{"compound": "CrLu2O6", "space_group": "I-42m", "system": "+1.5% shear strain between [110] and [001]", "method": "r2SCAN", "remark": "without LO-TO splitting", "top optical phonon [cm-1]": 981}
{"compound": "Nb2Co5Rh", "space_group": "I4/mmm", "method": "RPA@r2SCAN", "energy of mixing from NbRh3 and NbCo3 in the Pm-3m structure [meV/atom]": 22.41}
{"compound": "AuBa2Sb", "space_group": "P4/mmm", "method": "AM05", "remark": "without LO-TO splitting", "top optical phonon [cm-1]": 116}
{"compound": "BaMgAu2Sn", "space_group": "F222", "method": "PBEsol+D3(BJ)", "density of states within about 0.4 eV of the Fermi level [states/eV per atom]": 0.499}
{"compound": "Mg3Zn3S4Se2", "space_group": "P4mm", "system": "on the lattice of Mg3Cd3S4Se2", "method": "GW (G0W0 from HSE06)", "theoretical smallest direct gap [eV]": 2.042}
{"compound": "Sc2SiO5", "space_group": "I41/amd", "method": "PBEsol", "theoretical band gap [eV]": 2.7}
{"compound": "Rb2SeBr4", "space_group": "I4/mmm", "system": "-1% biaxial strain in the (110) plane", "method": "SevenNet-l3i5 (machine-learned potential)", "energy relative to the unstrained cell [meV/atom]": 0.350, "mean in-plane stress, positive in tension [GPa]": -0.139}
{"compound": "Co10SiGe", "space_group": "Imm2", "method": "PBEsol", "remark": "doubtful: it relaxed to a cell whose proportions differ from the given one's by over 8%", "volume [Å³/atom]": 11}
{"compound": "Cs2SiGeH6", "space_group": "Pm", "system": "on the lattice of Rb2SiGeH6", "method": "PBEsol", "static permittivity": 7}
{"compound": "Nb4N5", "space_group": "I4/m", "system": "-0.8% biaxial strain in the (001) plane", "method": "r2SCAN", "remark": "without LO-TO splitting", "top optical phonon [cm-1]": 672}
{"compound": "Heusler InNi2Zr", "method": "HSE06", "density of states within about 0.2 eV of the Fermi level [states/eV per atom]": 0.584, "mean Fermi velocity [10⁵ m/s]": 4.400}
{"compound": "rock-salt InSe", "space_group": "Fm-3m", "system": "+0.75% biaxial strain in the (001) plane", "method": "PBEsol+SOC", "remark": "doubtful: the k-mesh, or the interpolation on it, may be too coarse", "volume [Å³/atom]": 25}